a-GaZnO (Ga:Zn = 1:1), O atom (neighbours Ga at 1.83 Å (which has 4 O), Zn at 1.97 Å (4 O), Zn at 2.07 Å (4 O), Zn at 2.31 Å (4 O)), quenched structure 3, no defects / r²SCAN (remark: not checked against measurements; a learned potential made the glass) / O 1s binding energy shift without final-state effects, relative to the O average in the defect-free film: -0.08 eV
a-InGaO (In:Ga = 3:1), O atom (bonded to 2 In and 1 Ga; 3.75 Å from the defect) at interstitial H (charge -1; as H on metal; nearest metals Ga at 1.6 Å, Ga at 2.9 Å, In at 2.9 Å, In at 3.0 Å and Ga at 3.2 Å) / r²SCAN (remark: not checked against measurements; a learned potential made the glass; usually not the lowest form at this charge; without the cell's charged background, about 0.2 eV higher per unit of positive charge; with the core hole its sign may differ) / O 1s binding energy shift without final-state effects, relative to the O average in the defect-free film: -0.09 eV / ΔEB(O 1s, initial state) with respect to the same site in the defect-free cell: 0.00 eV
a-InGaO (In:Ga = 2:1), O atom (bonded to 1 In and 2 Ga; 3.44 Å from the defect) at an O vacancy holding one H (charge -1; as H on metal; the missing O was bonded to 2 In and 1 Ga; nearest metals Ga at 1.6 Å, In at 1.9 Å, In at 2.4 Å, In at 3.1 Å and Ga at 3.1 Å) / r²SCAN (remark: not checked against measurements; a learned potential made the glass; metals trap two of the electrons, and in HSE06 such forms are almost never as stable as charge +1; without the cell's charged background, about 0.2 eV higher per unit of positive charge; with the core hole its sign may differ) / O 1s binding energy shift without final-state effects, relative to the O average in the defect-free film: -0.04 eV / ΔEB(O 1s, initial state) with respect to the same site in the defect-free cell: -0.12 eV
non-crystalline In–Ga–Zn oxide with [In]:[Ga]:[Zn] = 2:1:3, O atom (bonded to 1 Ga and 3 Zn; 3.84 Å from the defect) at interstitial H (charge +1; as a hydroxyl; nearest metals Zn at 2.6 Å, Ga at 2.8 Å, In at 2.8 Å, In at 2.8 Å and Ga at 2.9 Å) / r²SCAN (remark: not checked against measurements; a learned potential made the glass; includes a lasting rearrangement of the glass; without the cell's charged background, about 0.2 eV higher per unit of positive charge; with the core hole its sign may differ) / O 1s binding energy shift without final-state effects, relative to the O average in the defect-free film: 0.30 eV / ΔEB(O 1s, initial state) with respect to the same site in the defect-free cell: 0.17 eV
amorphous In-Zn oxide (In:Zn = 1:3), O atom (bonded to 2 In and 2 Zn; 2.59 Å from the defect) at an O vacancy with one H 2.2 Å away (charge -1; as H on metal; the missing O was bonded to 1 In and 3 Zn; the metals nearest to the vacant site are Zn at 1.6 Å, In at 1.9 Å, Zn at 2.1 Å, Zn at 2.2 Å and Zn at 3.2 Å) / r²SCAN (remark: not checked against measurements; a learned potential made the glass; the structure isn't a minimum in HSE06; it may ionize in a larger cell; metals trap two of the electrons, and in HSE06 such forms are almost never as stable as charge +1; without the cell's charged background, about 0.2 eV higher per unit of positive charge; with the core hole its sign may differ) / O 1s binding energy shift without final-state effects, relative to the O average in the defect-free film: -0.10 eV / ΔEB(O 1s, initial state) with respect to the same site in the defect-free cell: -0.15 eV
a-InZnO (In:Zn = 5:1), O atom (bonded to 2 In and 1 Zn; 2.78 Å from the defect) at an O vacancy holding one H (charge -1; as H on metal; the missing O was bonded to 3 In; nearest metals In at 1.9 Å, In at 2.0 Å, In at 3.4 Å, In at 3.5 Å and Zn at 3.5 Å) / r²SCAN (remark: not checked against measurements; a learned potential made the glass; it may ionize in a larger cell; metals trap two of the electrons, and in HSE06 such forms are almost never as stable as charge +1; without the cell's charged background, about 0.2 eV higher per unit of positive charge; with the core hole its sign may differ) / O 1s binding energy shift without final-state effects, relative to the O average in the defect-free film: -0.67 eV / ΔEB(O 1s, initial state) with respect to the same site in the defect-free cell: 0.17 eV
InGaZnO4 (amorphous), O atom (bonded to 3 Ga; 2.90 Å from the defect) at interstitial H (charge -1; as H on metal; nearest metals Ga at 1.7 Å, Zn at 1.7 Å, Zn at 2.7 Å, Ga at 3.3 Å and Ga at 3.3 Å) / r²SCAN (remark: not checked against measurements; a learned potential made the glass; usually not the lowest form at this charge; includes a lasting rearrangement of the glass; without the cell's charged background, about 0.2 eV higher per unit of positive charge; with the core hole its sign may differ) / O 1s binding energy shift without final-state effects, relative to the O average in the defect-free film: 0.09 eV / ΔEB(O 1s, initial state) with respect to the same site in the defect-free cell: -0.36 eV
non-crystalline In–Ga–Zn oxide with [In]:[Ga]:[Zn] = 1:2:1, O atom (bonded to 1 In, 2 Ga and 1 Zn; 3.53 Å from the defect) at an O vacancy (charge +2; the missing O was bonded to 2 Ga and 1 Zn; nearest metals Ga at 1.9 Å, Zn at 2.3 Å, Ga at 2.6 Å, Zn at 3.2 Å and Zn at 3.2 Å) / r²SCAN (remark: not checked against measurements; a learned potential made the glass; without the cell's charged background, about 0.2 eV higher per unit of positive charge; with the core hole its sign may differ) / O 1s binding energy shift without final-state effects, relative to the O average in the defect-free film: 0.26 eV / ΔEB(O 1s, initial state) with respect to the same site in the defect-free cell: 0.23 eV
non-crystalline In–Ga–Zn oxide with [In]:[Ga]:[Zn] = 1:3:2, O atom (bonded to 2 Ga and 1 Zn; 2.55 Å from the defect) (the higher in shift of 2 such) at interstitial H (charge -1; as H on metal; nearest metals Ga at 1.8 Å, In at 2.1 Å, Ga at 2.5 Å, Zn at 2.6 Å and Ga at 2.6 Å) / r²SCAN (remark: not checked against measurements; a learned potential made the glass; usually not the lowest form at this charge; without the cell's charged background, about 0.2 eV higher per unit of positive charge; with the core hole its sign may differ) / O 1s binding energy shift without final-state effects, relative to the O average in the defect-free film: -0.11 eV / ΔEB(O 1s, initial state) with respect to the same site in the defect-free cell: -0.18 eV
amorphous In-Ga-Zn oxide (In:Ga:Zn = 1:1:4), O atom (bonded to 2 In and 1 Zn; 2.96 Å from the defect) at an O vacancy with one H 3.6 Å away (charge -1; as H on metal; the missing O was bonded to 2 In and 2 Zn; the metals nearest to the vacant site are In at 1.8 Å, In at 2.1 Å, Zn at 2.3 Å, Zn at 2.4 Å and In at 3.5 Å) / r²SCAN (remark: not checked against measurements; a learned potential made the glass; it may ionize in a larger cell; metals trap two of the electrons, and in HSE06 such forms are almost never as stable as charge +1; without the cell's charged background, about 0.2 eV higher per unit of positive charge; with the core hole its sign may differ) / O 1s binding energy shift without final-state effects, relative to the O average in the defect-free film: -0.52 eV / ΔEB(O 1s, initial state) with respect to the same site in the defect-free cell: -0.28 eV
amorphous Ga-Zn oxide (Ga:Zn = 1:2), O atom (bonded to 1 Ga and 3 Zn; 3.99 Å from the defect) at an O vacancy holding one H (charge +1; as H on metal; the missing O was bonded to 1 Ga and 3 Zn; nearest metals Ga at 1.8 Å, Zn at 2.3 Å, Zn at 2.4 Å, Zn at 2.5 Å and Zn at 3.6 Å) / r²SCAN (remark: not checked against measurements; a learned potential made the glass; without the cell's charged background, about 0.2 eV higher per unit of positive charge; with the core hole its sign may differ) / O 1s binding energy shift without final-state effects, relative to the O average in the defect-free film: 0.29 eV / ΔEB(O 1s, initial state) with respect to the same site in the defect-free cell: -0.04 eV
amorphous In-Zn oxide (In:Zn = 1:2), O atom (bonded to 4 Zn; 3.51 Å from the defect) at an O vacancy holding one H (charge +1; as H on metal; the missing O was bonded to 3 Zn; nearest metals Zn at 1.7 Å, Zn at 1.8 Å, Zn at 2.7 Å, Zn at 2.9 Å and Zn at 3.2 Å) / r²SCAN (remark: not checked against measurements; a learned potential made the glass; without the cell's charged background, about 0.2 eV higher per unit of positive charge; with the core hole its sign may differ) / O 1s binding energy shift without final-state effects, relative to the O average in the defect-free film: -0.33 eV / ΔEB(O 1s, initial state) with respect to the same site in the defect-free cell: -0.23 eV
a-InZnO (In:Zn = 1:5), O atom (bonded to 4 Zn; 3.10 Å from the defect) at interstitial H (charge +1; as a hydroxyl; nearest metals Zn at 2.3 Å, Zn at 2.4 Å, Zn at 2.5 Å, Zn at 2.5 Å and Zn at 2.8 Å) / r²SCAN (remark: not checked against measurements; a learned potential made the glass; without the cell's charged background, about 0.2 eV higher per unit of positive charge; with the core hole its sign may differ) / O 1s binding energy shift without final-state effects, relative to the O average in the defect-free film: 0.21 eV / ΔEB(O 1s, initial state) with respect to the same site in the defect-free cell: 0.24 eV
non-crystalline In–Ga–Zn oxide with [In]:[Ga]:[Zn] = 4:1:1, O atom (neighbours In at 2.09 Å (which has 4 O), In at 2.14 Å (5 O), In at 2.19 Å (5 O), In at 2.29 Å (6 O); 2.28 Å from the defect) at an O vacancy (charge +2; the missing O was bonded to 4 In; nearest metals In at 2.2 Å, In at 2.4 Å, In at 2.5 Å, In at 2.7 Å and In at 3.6 Å) / r²SCAN (remark: not checked against measurements; a learned potential made the glass; without the cell's charged background, about 0.2 eV higher per unit of positive charge; with the core hole its sign may differ) / O 1s binding energy shift without final-state effects, relative to the O average in the defect-free film: 1.06 eV / ΔEB(O 1s, initial state) with respect to the same site in the defect-free cell: 0.92 eV
a-InGaO (In:Ga = 1:2), O atom (bonded to 3 In and 1 Ga; 3.98 Å from the defect) at interstitial H (charge -1; as H on metal; nearest metals Ga at 1.8 Å, In at 2.0 Å, In at 2.7 Å, Ga at 3.2 Å and In at 3.4 Å) / r²SCAN (remark: not checked against measurements; a learned potential made the glass; usually not the lowest form at this charge; without the cell's charged background, about 0.2 eV higher per unit of positive charge; with the core hole its sign may differ) / O 1s binding energy shift without final-state effects, relative to the O average in the defect-free film: -0.30 eV / ΔEB(O 1s, initial state) with respect to the same site in the defect-free cell: -0.12 eV
non-crystalline In–Ga–Zn oxide with [In]:[Ga]:[Zn] = 3:2:1, O atom (bonded to 1 In and 2 Ga; 3.83 Å from the defect) (the higher in shift of 2 such) at an O vacancy holding one H (charge +1; as H on metal; the missing O was bonded to 1 In, 1 Ga and 1 Zn; nearest metals Ga at 1.8 Å, In at 2.1 Å, Zn at 2.3 Å, Ga at 3.1 Å and In at 3.7 Å) / r²SCAN (remark: not checked against measurements; a learned potential made the glass; without the cell's charged background, about 0.2 eV higher per unit of positive charge; with the core hole its sign may differ) / O 1s binding energy shift without final-state effects, relative to the O average in the defect-free film: 0.18 eV / ΔEB(O 1s, initial state) with respect to the same site in the defect-free cell: -0.01 eV